Calculated properties

When gaseous SeCl(NiPr2) (name: chloro(diisopropylamido)selenium) is calculated with ωB97X-D3(BJ), the Hirshfeld charge on the Se atom is 0.16 e, the Hirshfeld charge on the Cl atom is -0.18 e and the Hirshfeld charge on the diisopropylamido ligand is 0.03 e. When the reaction ZnEt* → Zn* + Et* (further dissociation; following ZnEt2 → ZnEt* + Et*; the grafted Zn is bonded to three Cu of the surface) on bare Cu(111) facet (in-plane supercell area 0.88 nm²) is calculated with rev-vdW-DF2//r2SCAN+rVV10 (remark: not checked against measurements; other bonds change too), the activation barrier is 0.97 eV and the reverse barrier is 0.29 eV. We ran rev-vdW-DF2 on Zr(N(CH3)2)2Cp adsorbed on Al-terminated D023-ZrAl3(110) and found that its net Bader charge on the adsorbate is -0.48 e, its work function change on adsorption (one adsorbate per 2.45 nm²) is -0.56 eV and its highest harmonic wavenumber of the adsorbate is 3154 cm-1. When the breakdown of adsorbed Al(N(CH3)2)2F into surface-bound Al(N(CH3)2)F and N(CH3)2 fragments on the aluminum-terminated (10-11) face of Ni2Al3 is calculated with rev-vdW-DF2, the Al-N distance in the transition state (breaking bond) is 2.88 Å, the magnitude of the transition state's imaginary frequency (rigid slab) is 118 cm-1, the net Bader charge on the adsorbate in the transition state is -1.36 e and the zero-point correction to the forward barrier is -0.06 eV. We ran GGA-PBEsol on the band of the antisymmetric Hf-O stretch of OH bonded to two Hf (mixed with the bend of OH bonded to two Hf; the higher in wavenumber of 2 such; one mode per cell) at the reacting site before the step O-HfCl3* + H2O → O-HfCl2(OH)* + HCl (earlier: HfCl4 binds at O-H and loses Cl as HCl) on amorphous HfO2 surface with 6.7 OH groups per nm² (1.2 nm² per periodic cell) (remark: such values missed their lab check in r2SCAN+rVV10; one small patch, and a learned potential made the glass; less sure, as it couples to atoms that were held) and found that its harmonic wavenumber is 611 cm-1. When c-[CCHCHCHCCHCHCH]* → CHCHCCHCHCHCCH* on Rh(100) is calculated with rev-vdW-DF2 (remark: this method missed its lab check), the activation barrier from the adsorbed reactant is 0.71 eV. When the reaction O-H* + GeCl4 + NH3 → O-GeCl3* + NH3·HCl (first ligand exchange) on α-cristobalite SiO2(101) surface with 4.9 single silanol groups/nm² (A_cell = 1.63 nm²) is calculated with transition-state theory on HSE06-D3(BJ)//r2SCAN+rVV10 (remark: r2SCAN+rVV10 missed its lab check on barriers; the products lie above the transition state), the log10 of the rate constant of crossing the barrier in s⁻¹ (from the adsorbed state, 100 °C) is 8.5, the log10 of the rate constant of crossing the barrier in s⁻¹ (from the adsorbed state, 200 °C) is 9.0, the log10 of the rate constant of crossing the barrier in s⁻¹ (from the adsorbed state, 300 °C) is 9.3 and the log10 of the rate constant of crossing the barrier in s⁻¹ (from the adsorbed state, 400 °C) is 9.6. When a niobium–germanium defect pair (Nb_Zr–Ge_Zr) in monoclinic ZrO2 (space group P21/c) (charge -2, spin 1/2, about C1 symmetry, nucleus: Zr with 7 O at 2.05 to 2.28 Å, 3.42 Å from the atom with the most spin) is calculated with PBEsol on HSE06 geometries (remark: hardly checked against measurements for such a metal; the isotropic part lacks core polarization), the axial ⁹¹Zr hyperfine coupling b (A∥ = a + 2b) is -0.65 MHz. We ran r2SCAN+rVV10 on the reaction Si-O + CH3OH → Si-OCH3 + H-O of one molecule with one Si-O bond in organosilicate glass (SiCOH) with one methyl group to three Si (modelled as Si30C10O55H30) (at one 1.62 Å bond picked as typical, with the attacked Si bonded to 4 O, and the leaving O to 2 Si at an angle of 136° to the bond) (remark: not checked against measurements; the glass is a bond-switching model) and found that its energy of the molecule beside the bond before it reacts (relative to the free gas and the empty glass) is -0.06 eV. We ran r²SCAN on Sc on Zn's site in zinc-blende ZnSe (space group F-43m) and found that its Bader charge of the Sc atom (defect charge +1) is 1.79 e. We ran r2SCAN on HSE06 geometries on an oxygen–fluorine defect pair (O_N–F_O) in sinoite (Si2N2O) (q = +1, S = 1/2, approximately C1 symmetry) (remark: this charge is never the stable one) and found that its net spin on all the F atoms is 0.12 electrons, its net spin on all the N atoms is 0.13 electrons, its net spin on all the O atoms is 0.15 electrons and its net spin on all the Si atoms is 0.59 electrons. We ran LAK on r2SCAN geometries on an O atom (bonded to 2 Ga and 1 Zn at 1.84 to 2.02 Å) in amorphous gallium zinc oxide with an atomic Ga:Zn ratio of 2:1 (sample 6, generated by quenching, no defect introduced) (remark: such values missed their lab check; a learned potential made the glass) and found that its quadrupole coupling C_Q of ¹⁷O is 4.63 MHz. We ran PBEsol on HSE06 geometries on a manganese–calcium defect pair (Mn_Ga–Ca_Ga) in α-GaN (charge 0, spin 3/2, about Cs symmetry, nucleus: Ga with 4 N at 1.94 to 2.03 Å, 3.15 Å from the atom with the most spin) and found that its quadrupole coupling eQVzz/h of ⁶⁹Ga is 19.1 MHz and its net spin on the atom (in its Voronoi cell) is 0.007 electrons. We ran ωB97M-V//ωB97X-D3(BJ) on gaseous LaH(OiPr)2 (name: hydridodiisopropoxolanthanum) (remark: not checked against measurements) and found that its vertical ionization energy is 8.24 eV, its adiabatic ionization energy (the cation is rearranged) is 6.76 eV, its vertical electron affinity is 0.38 eV, its adiabatic electron affinity is 0.45 eV and its anion vertical detachment energy is 0.56 eV. When a slab model of the orthorhombic Pca21 Hf0.5Zr0.5O2 (001) surface (free-standing, 6 cation layers) (P along c, Hf and Zr in alternate planes, 1×2 periodicity, 2 OH⁻ on the positive polar surface and 2 H⁺ on the negative polar surface, doping 2 Sc_Hf and 1 V_O per 53 Å², dopant sites in the central layers) is calculated with one-shot HSE06 on r2SCAN+rVV10 orbitals and geometries (remark: not checked against measurements; includes a rearrangement of a face), the solution energy (taking up bixbyite Sc2O3 and giving off monoclinic HfO2) is 0.100 eV per Sc. When a Zn atom (bonded to 4 O; 3.03 Å from the defect) at interstitial H (charge -1; as a hydroxyl; nearest metals Zn at 2.4 Å, Zn at 2.5 Å, Ga at 2.6 Å, Ga at 2.8 Å and Zn at 3.0 Å) in amorphous gallium zinc oxide with an atomic Ga:Zn ratio of 1:1 is calculated with r²SCAN (remark: such values missed their lab check; a learned potential made the glass; metals trap two of the electrons; includes a lasting rearrangement of the glass), the quadrupole coupling C_Q of ⁶⁷Zn is 27.9 MHz and the field-gradient asymmetry η is 0.75. When H transfer from adsorbed SiHCH2CHCH2 to the Ni/Si-terminated NiSi(010) surface (unit cell with b < a < c) to give SiCH2CHCH2* and H* is calculated with r2SCAN+rVV10//rev-vdW-DF2 (remark: not checked against measurements), the reaction energy (each species adsorbed separately) is -0.06 eV. When acetylacetone (enol) adsorbed on AlN(0001), with three F for every four top Al atoms (molecularly adsorbed at 1.00 per nm²) is calculated with ωB97M-V//r2SCAN+rVV10 (remark: not checked against measurements; the slab has an unscreened polarization field; a bond of the surface opens), the adsorption energy (negative if bound) is -3.90 eV. When a scandium–scandium defect pair (Sc_Hf–Sc_Hf) in ordered Hf0.5Zr0.5O2 (space group Pc) (polar o-phase, (001) planes stacked Hf/Zr/Hf/Zr, q = 0) is calculated with r²SCAN, the Bader charge of O (one atom 0.9 Å from the defect's centre) is -0.75 e, the Bader charge of O (one atom 1.7 Å from the defect's centre) is -0.72 e, the Bader charge of O (one atom 2.0 Å from the defect's centre) is -1.31 e, the Bader charge of O (one atom 2.6 Å from the defect's centre) is -1.32 e, the Bader charge of O (one atom 2.7 Å from the defect's centre) is -1.34 e and the Bader charge of Zr (one atom 2.9 Å from the defect's centre) is 2.66 e. When SiH(CH3)3 on Br/Mo(110) at an Br precoverage of 5.3 atoms/nm² (slab cell with a surface area of 1.12 nm²) is calculated with r2SCAN+rVV10//rev-vdW-DF2 (remark: the same calculation in rev-vdW-DF2 missed its lab check on clean surfaces; the layer rearranges into a higher form than its reference, and a lower one may exist), the adsorption energy (negative if bound) is -0.52 eV. We ran r²SCAN on Pt on Si's site near the interface of SiO2 on Si(001) (model 3) (depth in Si = 3.4 Å, relative to interface 1) (remark: one site in one model; shallow levels aren't counted) and found that its stable charge with the Fermi level at the VBM of Si is 0.00 e and its stable charge with the Fermi level at the CBM of Si is -1 e. When an O atom (of a hydroxyl; neighbours In at 2.13 Å (which has 6 O), In at 2.13 Å (5 O); H at 0.972 Å; 0.97 Å from the defect) at interstitial H (charge +1; as a hydroxyl; nearest metals In at 2.6 Å, In at 2.7 Å, Zn at 2.8 Å, Zn at 3.0 Å and In at 3.1 Å) in low-density a-InGaZnO4 (ρ = 5.53 g/cm³) (1 eV smearing, energy calibration from the experimental ZnO peak position) is calculated with LAK with a full core hole on r2SCAN geometries (remark: such values missed their lab check; a learned potential made the glass), the onset of the O K-edge absorption (where the cross-section reaches 0.25 Mb) is 533.64 eV, the centroid of the O K-edge absorption (over 528 to 548 eV) is 539.00 eV, the peak energy of the O K-edge absorption (1st of 2 peaks) is 535.3 eV and the peak energy of the O K-edge absorption (2nd of 2 peaks) is 538.6 eV. We ran LC-ωPBE-D3(BJ)/SMD//B3LYP-D4 on the aqueous cleavage of the Si-B bond of SiH2(OH)-BH3⁻ (a cluster model of boron-doped silicon) by water (helped by H3PO4) (3 additional explicit water molecules, 1 M etchant, direct pathway without adduct formation) (remark: this method missed its lab check) and found that its Gibbs energy barrier at 25 °C (largest rise from the reactants or any minimum reached first) is 72.7 kJ/mol and its log10 of the Eyring rate per bond in s⁻¹ (25 °C, 1 mol/L of etchant) is 0.1. We ran PBEsol ΔSCF on r2SCAN+rVV10 geometries on an Al atom (in C2H5Al; bonded to 2 C, and to 3 Ta of the surface) of reacted AlMe2Cl (split into C2H5Al (on Ta), H (on Ta) and Cl (on Ta)) on bare (110)-oriented tantalum surface (adsorption density 0.81 nm⁻²) (remark: its lab check passed, but had no case like this; its calibration, in a metal, may not carry over; other products may be lower) and found that its core-level Al 2p3/2 binding energy (from the Fermi level, calibrated to one measured line) is 72.53 eV. We ran r2SCAN+rVV10 + transition-state theory with a kT/h prefactor on an O vacancy near the interface of SiO2 on Si0.5Ge0.5(001) strained to Si (5.7 Å into the amorphous SiO2 from interface 1, total charge 0, reaction: Si-Si + H2 → Si-H + H-Si) (remark: one path at one site in one model; not checked against measurements) and found that its log10 of the zero-point-corrected reverse rate per second (at 125 °C) is -28.3 and its log10 of the zero-point-corrected reverse rate per second (at 400 °C) is -11.2. When the gas-phase protolysis MoO(OH)Cl3 + H2O → MoO(OH)2Cl2 + HCl is calculated with r2SCAN-D4//ωB97X-D3(BJ) (remark: the same calculation in ωB97M-V missed its lab check on transition metals' reaction enthalpies), the reaction enthalpy at 298 K is -6.9 kJ/mol. We ran HSE06 on O interstitial near the amorphous ZrO2/amorphous Al2O3 interface (on the a-ZrO2 side, 3.2 Å from interface 2, bonds: 2 O at charge +2, 3 Zr at charge -2, Fermi level at the valence band maximum of a-ZrO2, chemical potential from O2 molecules) (remark: one site in one model; not checked against measurements) and found that its formation energy (charge +1) is -0.40 eV, its formation energy (charge 0) is 0.84 eV and its formation energy (charge -2) is 4.43 eV. When the elementary step SiOCH(CH3)2* → CH3CH(CH3)O* + Si* over the Ti5Si3(0001) facet terminated by both silicon and titanium is calculated with optB88-vdW//rev-vdW-DF2 (remark: not checked against measurements; the program warned about an electronic state), the reaction energy (each species adsorbed separately) is -1.29 eV. We ran RPBE//r2SCAN+rVV10 on the etch step CHF3(g) → CHF2 (on 1 O) + F (on 1 Ge) (CHF3 breaking its C-F bond) on bare GeO2 rutile (110) (A_cell = 1.07 nm²) (remark: not checked against measurements; a lower path may exist; sensitive to the slab's thickness) and found that its activation barrier (from the adsorbed state) is 1.36 eV, its transition-state energy (relative to the separated reactants) is 1.54 eV, its reverse barrier is 2.08 eV and its overall barrier (largest rise from any state to a later one) is 1.54 eV. We ran DD-r2SCAN on a carbon–aluminum defect pair (C_Si–Al_Si) in β-Si3N4 (total magnetization (μB): 1 for q = 0, 0 for q = -1, metastable minimum for q = -1) (remark: from an extrapolated curve; such barriers missed their lab check, and real ones can be far lower) and found that its classical capture barrier from the configuration-coordinate curves (hole capture at charge -1) is 0.63 eV. We ran r2SCAN with semicore states on a Ga atom (bonded to 4 O at 1.79 to 1.88 Å) in amorphous multicomponent oxide with In, Ga and Zn cations in a mole ratio of 1:4:1 (sample 4, generated by quenching, no defect introduced) (remark: such values missed their lab check; a learned potential made the glass) and found that its quadrupole coupling C_Q of ⁷¹Ga is -21.3 MHz. We ran rev-vdW-DF2 on the reaction Ru(C2H5)Cp(CO)2* → Ru(C2H5)(CO)2* + (Cp)* on Ru(10-15) precovered with 4.1 C2H5 per nm² (slab cell with a surface area of 1.69 nm²) (remark: this method missed its lab check on clean surfaces' barriers; the barrier may be far too high, as the path may not begin at the reactant's lowest pose; the saddle has no imaginary mode on a rigid slab; DFT didn't follow the whole path) and found that its activation barrier from the adsorbed reactant is 1.09 eV.